Computed values

- CdBe₄Te₅ (space group I4̄m2): an optimally tuned hybrid with spin-orbit coupling calculated band gap Eg 2.63 eV
- Sb₂SiO₅ (space group P2₁): HSEsol calculated band gap Eg 4.39 eV